Computed values

InGaZnO4 (amorphous), O atom (bonded to 1 In and 3 Ga; 2.63 Å from the defect) (the higher in shift of 2 such) at interstitial H (charge +1; as a hydroxyl; nearest metals Ga at 2.3 Å, In at 2.6 Å, Ga at 2.6 Å, Zn at 2.7 Å and Ga at 2.9 Å) by r2SCAN meta-GGA (remark: not checked against measurements; a learned potential made the glass; without the cell's charged background, about 0.2 eV higher per unit of positive charge; with the core hole its sign may differ) → initial-state contribution to the O 1s binding energy shift from the average over O atoms in the defect-free film 0.35 eV, O 1s binding energy shift in the initial-state approximation, relative to the same atom without the defect 0.01 eV